With SevenNet-l3i5 (machine-learned potential), we obtain for a Cu atom occupying a Ti lattice site in geikielite (magnesium titanate) (1 in 14) a substitution energy of 9.3 eV.
With HSE06, we obtain for a (110)-oriented surface of tetragonal Zr<sub>2</sub>FeIn [P4/mmm, #123] (4.4 Å film) (remark: doubtful) a density of states within about 0.2 eV of the Fermi level of 0.403 states/eV per atom and a largest spin moment on one atom of 2.367 μB.
With r²SCAN, we obtain for a neutral O vacancy (4-fold site) in FeBiO4 [Cmmm] (24-atom cell) (remark: doubtful: a label or description may not fit the structure that was computed) a net spin moment of the cell of 19.19 μB.
Calculations on a neutral vacancy on the Ag sublattice (next to 10 Ag and 2 Cr) in cubic CrAg<sub>7</sub> [Fm-3m, #225] (32-atom cell, Cr-rich) with PET-OMat-S (machine-learned potential) yield a formation energy of 1.0 eV.
Calculations on a Sb atom occupying a Te lattice site (5-fold site) in a sheet of SnGeTe<sub>2</sub> (1 in 18) with HSE06 (remark: doubtful) yield a work function of 4.4 eV.
With HSE06, we obtain for a (010)-oriented surface of monoclinic Sc<sub>3</sub>PTe [P2<sub>1</sub>/m, #11] (7.8 Å film) a work function of 3.4 eV.
With PET-OMat-S (machine-learned potential), we obtain for a Br atom occupying a Cl lattice site in trigonal SrH<sub>12</sub>O<sub>6</sub>Cl<sub>2</sub> [P321, #150] (1 in 4) a substitution energy of 0.5 eV.
Calculations on monoclinic Cd<sub>3</sub>HgS<sub>4</sub> [Pm, #6] with DD-PBE0 yield a calculated widest gap near the Fermi level of 1.711 eV and a calculated gap between filled and empty levels of 1.711 eV.
Calculations on a (101)-oriented surface of tetragonal Fe<sub>2</sub>PtPdNi<sub>2</sub> [P4/mmm, #123] (10.2 Å film) with HSE06 (remark: doubtful: the cells may be in different spin or electronic states, so their differences needn't come from the stated change) yield a largest spin moment on one atom of 3.522 μB.
With GGA-PBEsol, we obtain for hexagonal Ni<sub>35</sub>Si [P-6m2, #187] a lattice constant a of 7.336 Å and a lattice constant c of 8.035 Å.
Calculations on a (100)-oriented surface of tetragonal Heusler Rh<sub>2</sub>CoSb (5.9 Å film) with HSE06 yield a calculated band gap of 0.0 eV.
Calculations on a (10-10)-oriented surface of trigonal CoPdSb<sub>2</sub> [P-3m1, #164] (6.8 Å film) with HSE06 yield a calculated band gap of 0.0 eV.